Computed values

Task: estimate the HSE06-D3(BJ)//r2SCAN+rVV10 result for the reaction Mg-O-H* + AlMe3 → Mg-O-AlMe2* + CH4 (next cycle's ligand exchange; following O-H* + MgCp2 → O-Mg(C5H5)* + CpH and then O-Mg(C5H5)* + H2O → O-Mg(OH)* + CpH; the grafted Mg is bonded to two O and one OH of the surface) on α-cristobalite SiO2(101) with 4.9 single silanols per nm² (1.63 nm² cell) (remark: not checked against measurements; includes a rearrangement of the surface; other bonds change too; the reference surface relaxed to a lower form; the starting fragment isn't quite the equation's; the surface rearranged as it relaxed).
Answer: adsorption energy before reaction (negative if bound) -1.53 eV